Computed values

| compound | case | functional | remark | result |
|---|---|---|---|---|
| gaseous InH3(SMe2) | name: (dimethyl sulfide)trihydridoindium | binary-encounter-Bethe (BEB) theory on Hartree-Fock orbitals with an ωB97M-V threshold | not checked against measurements | total electron-impact ionization cross section at 70 eV 14.6 Å²; total electron-impact ionization cross section at 100 eV 14.0 Å²; total electron-impact ionization cross section at 200 eV 11.1 Å²; total electron-impact ionization cross section at 500 eV 6.52 Å²; total electron-impact ionization cross section at 1000 eV 3.98 Å² |
| free pair of neutral hydrogen and osmium atoms | lowest electronic state found, spin-unrestricted | scalar-relativistic r2SCAN | - | expectation value of S² (0.3 Å apart) 3.76; expectation value of S² (0.35 Å apart) 3.76; expectation value of S² (0.4 Å apart) 3.76; expectation value of S² (0.45 Å apart) 3.76; expectation value of S² (0.5 Å apart) 3.76; expectation value of S² (0.6 Å apart) 3.77 |
| Pb single atom on pristine 1H-phase WS2 monolayer, free-standing | - | HSE06+rVV10 on r2SCAN+rVV10 geometries | the same calculation in r2SCAN+rVV10 missed its lab check | binding energy (at its deepest site, against the free atom, positive if bound) 0.94 eV; energy relative to the free atom (at the transition state for passing through) 6.92 eV |
| amorphous In-Zn-O with In:Zn = 1:3 | H atom (of a hydroxyl; nearest O at 0.983 and 1.85 Å; its O has Zn at 1.93 Å (which has 4 O), Zn at 2.06 Å (3 O), In at 2.34 Å (6 O)) at interstitial H (charge -1; as a hydroxyl; nearest metals Zn at 2.2 Å, Zn at 2.4 Å, Zn at 2.4 Å, In at 2.6 Å and Zn at 2.7 Å) | HSE06 on r2SCAN geometries | such values missed their lab check, which had only other elements; a learned potential made the glass; it may ionize in a larger cell; metals trap two of the electrons, and in HSE06 such forms are almost never as stable as charge +1; includes a lasting rearrangement of the glass | quadrupole coupling C_Q of ²H 0.237 MHz; field-gradient asymmetry η 0.08 |
| rearranged form of amorphous SiO2 with F | one impact of a neutral 15 eV Ar atom, incident along the normal, aimed at a point 0.1 Å from the highest Si atom, on a line that passes 0.89 Å from F 0.8 Å above the top and 0.10 Å from Si 0.4 Å below the top, slab at 0 K, depths below the host's highest atom, negative above it | r2SCAN molecular dynamics | one trajectory, not a mean; a learned potential made the glass | distance from the projectile to its nearest atom (at 89.9 fs) 3.02 Å; distance from the projectile to its nearest atom (at 110.9 fs) 3.44 Å |
| gas-phase dissociative electron attachment e⁻ + HfCl2(NEt2) → HfCl(NEt2)⁻ + Cl | - | ωB97M-V//ωB97X-D3(BJ) | not checked against measurements | thermochemical threshold energy at 0 K 4.65 eV |
| WO2Cl2 on the bare copper (111) surface | coverage 1.14 per nm², intact | r2SCAN+rVV10 | at best metastable, as a reacted form is lower in r2SCAN+rVV10 | shortest bond from adsorbate O to surface Cu 2.08 Å; largest change in W-O bond length on adsorption 0.038 Å; largest change in W-Cl bond length on adsorption 0.004 Å |
| individual Rh adatom on the Ru(0001) slab with all fcc sites occupied by H atoms | including any reaction with the surface | r2SCAN+rVV10 | this method missed its lab check; it reacts with the surface, and a lower structure may well be missing | binding energy against the free atom (positive if bound) 4.00 eV |